Calculated properties

Fe<sub>3</sub>O<sub>6</sub>W (P1) | r2SCAN+U (remark: the magnetic order is undecided) | largest site-resolved magnetic moment: 3.41 μ_B | net magnetization: 0.42 T | lowest energy among non-FM spin configurations, referenced to FM: -25 meV per magnetic atom
Cu<sub>2</sub>HgSi<sub>2</sub>Te<sub>8</sub>Zn<sub>2</sub> (P-4), temperature: 600, bands: hse06, carriers: holes, doping: 19 | AMSET without the carriers' screening of phonons (r2SCAN's bands fitted to HSE06's, with spin-orbit coupling) | hole mobility at 600 K (AMSET): 35 cm²/Vs | hole drift mobility along the second-best axis at T = 600 K from AMSET: 37 cm²/Vs | polar optical phonon (POP) fraction of intrinsic hole scattering at 600 K: 95 % | Fröhlich scattering rate for holes in the pristine material at 600 K: 79.9 per ps | hole mobility at p = 10¹⁹ cm⁻³ and 600 K (AMSET): 29 cm²/Vs | AMSET electrical conductivity at 600 K for a hole concentration of 10¹⁹ cm⁻³: 46 S/cm
CHf<sub>3</sub>O<sub>4</sub> (Cmcm), temperature: 300, mass of: Hf, mass: 45.0 | Boltzmann equation in r2SCAN, with Hf's mass set to 45 | r2SCAN Boltzmann-transport lattice thermal conductivity κ<sub>lat</sub> at 300 K, averaged over x, y and z, with the mass of one element artificially changed: 17.27 W/(m K) | lattice thermal conductivity along the most conductive direction at 300 K (BTE, r2SCAN, atomic mass of one element changed): 18.67 W/(m K) | r2SCAN BTE phonon thermal conductivity κ<sub>ph</sub> in the direction of poorest heat conduction at 300 K, with one element assigned a different mass: 15.41 W/(m K) | ratio of κ<sub>ph</sub> along the most conductive direction to that along the least conductive at 300 K with one element assigned a different mass (Boltzmann transport, r²SCAN meta-GGA): 1.21 | κ<sub>lat</sub> (avg., isotopically pure, 300 K, r2SCAN-BTE, mass of one element modified): 17.30 W/(m K) | average phonon linewidth-to-frequency ratio at 300 K from the r2SCAN Boltzmann transport equation with the mass of one element modified: 1.10 %
Sc2InS4 (C2/m) | r²SCAN | formation energy from the elements: -1.7 eV/atom
Hf<sub>2</sub>Mo<sub>3</sub>Si(10-10) surface (P6<sub>3</sub>/mmc) | r²SCAN | work function: 4.3 eV
P<sub>3</sub>Sn<sub>4</sub> (R-3m) | PBEsol | magnetization M: 0.0 μB/atom
HfNa<sub>2</sub>NiO<sub>4</sub> (P2/m), transition: Néel | r2SCAN+U fit to orders | MFA antiferromagnetic transition temperature T_N by energy-mapping analysis: 24 K | θ<sub>CW</sub> (fit to energies of magnetic configurations): 5 K
O<sub>4</sub>RaSc<sub>2</sub> (Pnma) | r²SCAN | volume per atom: 14 Å³ per atom
TeSe2 (R-3m) | r2SCAN+rVV10 | formation energy from the elements: 0.0 eV/atom
CrMnNbO<sub>6</sub> (P4<sub>2</sub>nm) | r2SCAN+U | shear modulus G: 115 GPa | Young's modulus E: 295 GPa
As<sub>4</sub>Ge (R-3m) | r²SCAN | v<sub>F</sub> (rms): 14.65 10⁵ m/s | unscreened plasma frequency along a: 10.75 eV | Drude plasma frequency for E ∥ b: 10.75 eV | c-axis plasma frequency: 10.96 eV
Sr14Ge11N6 (Pmmn), (001) surface, another cut | r2SCAN+rVV10 | surface energy per unit area: 0.9 J m-2